We ran DFT-r2SCAN on Ti$_5$RhSb$_2$ in I4/mcm and found that its states at Fermi level with spin-orbit coupling is 1.03 per eV per atom. When Mg$_4$Au$_2$Sn in R-3m is calculated with DFT-r2SCAN, the states at Fermi level with spin-orbit coupling is 0.33 per eV per atom. We ran DFT-r2SCAN on Sc$_2$Pt$_4$Ga$_3$ in C2/m and found that its states at Fermi level with spin-orbit coupling is 0.26 per eV per atom. We ran DFT-r2SCAN on Ti$_3$Pt$_5$ in Fmmm and found that its states at Fermi level with spin-orbit coupling is 0.47 per eV per atom and its cohesive energy with spin-orbit coupling is 5.90 eV/atom. When Ca$_2$PtZn$_2$ in C2/m is calculated with DFT-r2SCAN, the states at Fermi level with spin-orbit coupling is 0.54 per eV per atom and the cohesive energy with spin-orbit coupling is 3.05 eV/atom. We ran DFT-r2SCAN on WFe$_5$Al$_4$ in P4/mmm and found that its states at Fermi level with spin-orbit coupling is 0.52 per eV per atom and its cohesive energy with spin-orbit coupling is 4.63 eV/atom. We ran DFT-r2SCAN on CaPd$_5$Au$_6$ in Cmmm and found that its states at Fermi level with spin-orbit coupling is 0.35 per eV per atom. We ran DFT-r2SCAN on AuSnP2 in C2/m and found that its states at Fermi level with spin-orbit coupling is 0.24 per eV per atom. When Ti$_2$ReHg in P4/mmm is calculated with DFT-r2SCAN, the states at Fermi level with spin-orbit coupling is 0.68 per eV per atom. We ran DFT-r2SCAN on Sr$_4$Pt$_3$Cu in Pmm2 and found that its states at Fermi level with spin-orbit coupling is 0.30 per eV per atom. When ZrIrP in Pnma is calculated with DFT-r2SCAN, the states at Fermi level with spin-orbit coupling is 0.14 per eV per atom and the cohesive energy with spin-orbit coupling is 6.37 eV/atom. We ran DFT-r2SCAN on Hf$_3$Zr$_3$MnBi$_2$ in P-62m and found that its states at Fermi level with spin-orbit coupling is 0.47 per eV per atom. When PuIr$_2$Si$_2$ in P4/nmm is calculated with DFT-r2SCAN, the states at Fermi level with spin-orbit coupling is 0.85 per eV per atom. We ran DFT-r2SCAN on NaP$_2$TeO$_8$ in C2/m and found that its states at Fermi level with spin-orbit coupling is 0.16 per eV per atom. We ran DFT-r2SCAN on VRh$_4$Pt$_3$ in I4/mmm and found that its states at Fermi level with spin-orbit coupling is 0.72 per eV per atom and its cohesive energy with spin-orbit coupling is 5.43 eV/atom. When Bi$_3$Pt$_3$O$_{11}$ in Pn-3 is calculated with DFT-r2SCAN, the states at Fermi level with spin-orbit coupling is 0.32 per eV per atom.